DFT results

Within BEEF-vdW, on RPBE's structures, the (001) surface of Ni6Ag3Cd2In13 (Amm2) is found to have an adsorption energy of C by BEEF-vdW of 3.80 eV, an adsorption energy of CH3 by BEEF-vdW of 0.83 eV and an adsorption energy of C less that of CH3 by BEEF-vdW of 2.97 eV. Within BEEF-vdW, on RPBE's structures, the (0001) surface plane of RuIr3Zn12 (P-6m2) is found to have an adsorption energy of C by BEEF-vdW of 3.22 eV, an adsorption energy of CH3 by BEEF-vdW of 0.78 eV and an adsorption energy of C less that of CH3 by BEEF-vdW of 2.43 eV.